{"formula": "ZrC (zirconium carbide)", "sg": "Fm-3m", "case": "dissolved Au, rich limits set by the pure elements or spontaneous vacancies, ignoring other compounds", "xc": "optB86b-vdW on r2SCAN geometries", "remark": "the same calculation in r2SCAN missed its lab check", "Zr-rich equilibrium activation enthalpy of diffusion via V_C, with its most stable site as the zero of energy [eV]": 3.35, "activation energy for C-vacancy-mediated diffusion at equilibrium under C-rich conditions, referenced to the most stable site [eV]": 4.54}